Simulation summary

Q: What does r2SCAN ΔSCF on r2SCAN+rVV10 geometries give for a surface Ir atom (bonded to 9 Ir, and to 2 C of the adsorbate; 0.1 Å above the adsorbate-free surface's top heavy atom; one of 2 alike) beside intact adsorbed pyridine on adsorbate-free Ir(111) (areal coverage of 0.98 per square nanometer) (remark: its lab check passed, but had no case like this)?
A: The BE(Ir 4f7/2) relative to the Fermi edge with single-line experimental calibration is 60.61 eV, the Ir 4f7/2 chemical shift referenced to the substrate's own Ir 4f7/2 line is -0.20 eV, the Ir 4f7/2 BE shift from the substrate line (initial-state part only) is -0.38 eV and the Ir 4f7/2 XPS shift due to final-state effects, measured from the substrate's own peak is 0.18 eV.